r2SCAN predicts that a Sc atom occupying a Ca lattice site (ScCa) in orthorhombic CaF2 (1 of 8 replaced) has a unit-cell edge length a of 5.929 Å, a cell parameter along the b axis of 3.562 Å, a unit cell dimension c of 6.935 Å, a doped-site bond distance d_avg, averaged over the 7 nearest neighbours of 2.269 Å and a volumetric strain based on volume per atom of -0.551 %.